Calculations on TiFe2Pt3 (Pmmm) with r2SCAN yield a mean interband ε2 from 800 to 2500 nm of 31.
Calculations on Pt4MgBa2Sb3 (P-4m2, tetragonal) with r2SCAN yield a volume of 24 Å³/atom.